| Crystal | Symmetry | Theory | Remark | Result | measured |
|---|---|---|---|---|---|
| Y2O3 | #167 | PET-OMAD-S (machine-learned potential) | - | elastic constant C44 98.77 GPa; frequency of the highest optical mode at Γ in the computed cell 573.9 cm^-1; Voigt-Reuss-Hill Poisson ratio ν_VRH 0.258; longitudinal wave velocity of the polycrystalline aggregate 6.979 km s⁻¹; transverse sound velocity v_t of the polycrystalline aggregate 3.988 km s⁻¹; θ_D from the mean sound velocity 544.1 K | Y2O3 (Ia-3): Poisson's ratio 0.295 (293 K), Debye temperature 460 K (approximate); Y2O3 (cubic, Ia-3): longitudinal speed of sound 6.66 km/s (polycrystal, 298 K, resonance), transverse speed of sound 3.609 km/s (polycrystal, 298 K, resonance) |
| AlB2N3 | #44 | PET-OMAD-S (machine-learned potential) | without LO-TO splitting | ω_max(Γ) 945 cm^-1 | - |
| Ti2WNi | P4/mmm | SevenNet-l3i5 (machine-learned potential) | - | bulk elastic modulus 169 GPa | - |
| B2 TiRu | Pm-3m | HSE06 | - | calculated energy gap 0.00 eV | band gap 0 eV (B2, a metal, no gap) |
| MgLaPtGe2 | #119 | WC | - | DOS within ~0.2 eV of E_F 0.249 states/eV per atom | - |
| LaAuZn2 | #160 | r2SCAN | - | DOS within ~0.2 eV of E_F 0.868 states/eV per atom; Fermi velocity averaged over the Fermi surface 3.795 10⁵ m/s; polarization-averaged intraband plasma energy 4.643 eV; free-carrier plasma energy in the ab plane 5.346 eV; bare c-axis plasma frequency ω_p,c 2.739 eV; directionally averaged resistivity–mean free path product 12.47 10⁻¹⁶ Ω m² | - |
| CPb3 | #156 | PBEsol | - | mean atomic volume 26.1 A^3/atom | - |
| Ta4C2PS | #187 | SevenNet-l3i5 (machine-learned potential) | - | mean atomic volume 13.8 A^3/atom | - |
| Au3Cu5 | Cmmm | HSE06 | - | calculated energy gap 0.00 eV | - |
| CaRh4P3 | #123 | PBEsol | - | elastic constant C33 291.4 GPa; elastic constant C44 74.85 GPa; Voigt-Reuss-Hill Poisson ratio ν_VRH 0.280; longitudinal wave velocity of the polycrystalline aggregate 6.243 km s⁻¹; transverse sound velocity v_t of the polycrystalline aggregate 3.451 km s⁻¹; θ_D from the mean sound velocity 467.2 K | - |
| AuZnIn | #216 | PBEsol | - | DOS within ~0.2 eV of E_F 0.340 states/eV per atom; Fermi velocity averaged over the Fermi surface 12.56 10⁵ m/s; arithmetic mean of the Voigt and Reuss shear moduli 13.77 GPa; VRH Young's modulus 39.23 GPa; elastic constant C11 100.8 GPa; elastic constant C12 80.57 GPa | - |
| LuCuOS | Cmme | HSE06 | - | formation enthalpy -2.11 eV per atom | - |